DFT-r2SCAN predicts that cubic ScMo2 (space group Fd-3m) has a Bader partial charge averaged over Sc sites of 1.51 e and a Bader partial charge averaged over Mo sites of -0.75 e.

r²SCAN+rVV10 predicts that monoclinic Na2Ca3PaTe6 (space group C2/m) has a Bader partial charge averaged over Na sites of 0.85 e, a Bader partial charge averaged over Ca sites of 1.47 e, a Bader partial charge averaged over Pa sites of 1.95 e and a Bader partial charge averaged over Te sites of -1.35 e.

DFT-r2SCAN gives tetragonal SrScGe (space group P4/nmm) a Bader partial charge averaged over Sr sites of 1.29 e, a Bader partial charge averaged over Sc sites of 1.27 e and a Bader partial charge averaged over Ge sites of -2.56 e.

DFT-r2SCAN predicts that tetragonal CaPt2Al9 (space group I41/amd) has a Bader partial charge averaged over Ca sites of 1.36 e, a Bader partial charge averaged over Pt sites of -4.25 e and a Bader partial charge averaged over Al sites of 0.79 e.

r²SCAN+rVV10 predicts that tetragonal YBiO2Br2 (space group P4mm) has a Bader partial charge averaged over Y sites of 2.20 e, a Bader partial charge averaged over Bi sites of 1.88 e, a Bader partial charge averaged over O sites of -1.33 e and a Bader partial charge averaged over Br sites of -0.71 e.

DFT-r2SCAN gives tetragonal Pd5SbTe (space group P4/mmm) a Bader partial charge averaged over Pd sites of -0.16 e, a Bader partial charge averaged over Sb sites of 0.56 e and a Bader partial charge averaged over Te sites of 0.24 e.

DFT-r2SCAN gives Pb2SnO4 (space group P42/mbc) a Bader partial charge averaged over Pb sites of 1.30 e, a Bader partial charge averaged over Sn sites of 2.53 e and a Bader partial charge averaged over O sites of -1.28 e.

DFT-r2SCAN gives rhombohedral Sc3Ni7B2 (space group R-3m) a Bader partial charge averaged over Sc sites of 1.55 e, a Bader partial charge averaged over Ni sites of -0.58 e and a Bader partial charge averaged over B sites of -0.31 e.

r²SCAN+U predicts that tetragonal RbTl2Ni2F7 (space group I4/mmm) has a Bader partial charge averaged over Rb sites of 0.90 e, a Bader partial charge averaged over Tl sites of 0.87 e, a Bader partial charge averaged over Ni sites of 1.49 e and a Bader partial charge averaged over F sites of -0.80 e.

r²SCAN+rVV10 gives triclinic C21H14N2O3 (space group P-1) a Bader partial charge averaged over C sites of 0.24 e, a Bader partial charge averaged over H sites of 0.07 e, a Bader partial charge averaged over O sites of -1.19 e and a Bader partial charge averaged over N sites of -1.26 e.

DFT-r2SCAN gives Sc2CoNi3 (space group P63/mmc) a Bader partial charge averaged over Sc sites of 1.49 e, a Bader partial charge averaged over Co sites of -0.56 e and a Bader partial charge averaged over Ni sites of -0.81 e.

DFT-r2SCAN gives tetragonal HfTa2Pd9 (space group I4/mmm) a Bader partial charge averaged over Hf sites of 1.83 e, a Bader partial charge averaged over Ta sites of 1.59 e and a Bader partial charge averaged over Pd sites of -0.56 e.

DFT-r2SCAN gives hexagonal BaCu2Ga (space group P63/mmc) a Bader partial charge averaged over Ba sites of 1.16 e, a Bader partial charge averaged over Cu sites of -0.43 e and a Bader partial charge averaged over Ga sites of -0.31 e.

r²SCAN+U+rVV10 predicts that Rb2NiMnCl6 (space group R-3m) has a Bader partial charge averaged over Rb sites of 0.88 e, a Bader partial charge averaged over Ni sites of 1.16 e, a Bader partial charge averaged over Mn sites of 1.46 e and a Bader partial charge averaged over Cl sites of -0.73 e.

DFT-r2SCAN gives trigonal MgGeF6 (space group P312) a Bader partial charge averaged over Mg sites of 1.81 e, a Bader partial charge averaged over Ge sites of 2.83 e and a Bader partial charge averaged over F sites of -0.77 e.

r²SCAN+U gives monoclinic MnV5O12 (space group C2) a Bader partial charge averaged over Mn sites of 1.66 e, a Bader partial charge averaged over V sites of 2.20 e and a Bader partial charge averaged over O sites of -1.06 e.